Calculated properties

compound  symmetry  functional  result
O7WY3  Cmcm, no. 63  r2SCAN+U  net magnetic moment 0.1 μB per atom
Cd2Cl8NaSc  P2/m, no. 10  r2SCAN+rVV10  nearest neighbours (Sc–Cl) 2.47 Å; nearest neighbours (Cd–Cl) 2.56 Å; nearest neighbours (Na–Cl) 2.66 Å
Ca2Cl7Cs2In  I4/mmm, no. 139  r2SCAN+rVV10 shifted to the HSE06 gap  refractive index at long wavelengths 1.72; electronic permittivity 2.94; refractive index at 589 nm 1.75; birefringence at long wavelengths 0.004; birefringence at 589 nm 0.003; Abbe number 31
MnAl2Br2Cl6  C2/m  r2SCAN+U+rVV10  nearest neighbours (Al–Cl) 2.10 Å; nearest neighbours (Al–Br) 2.32 Å; nearest neighbours (Mn–Cl) 2.55 Å
Bi2Se6Sn3  R-3m, no. 166  DFT (r2SCAN)  r2SCAN gap without the coupling 0.32 eV
Cu3Ga5Y2  Ibam, no. 72  DFT (r2SCAN)  mean Bader charge (Y) 1.69 e; mean Bader charge (Cu) -0.60 e; mean Bader charge (Ga) -0.32 e
Cs3ScSe3  C2/m, no. 12  r2SCAN+rVV10  hole mass (at 5° from [10−1]) 1.9 m_e; hole mass (at 10° from [101]) 2.6 m_e; hole mass (along b) 18 m_e
GaI8In2Rb  P-3, no. 147  r2SCAN+rVV10  mean Bader basin volume (Rb) 36.5 Å³; mean Bader basin volume (In) 21.8 Å³; mean Bader basin volume (Ga) 23.7 Å³; mean Bader basin volume (I) 52.7 Å³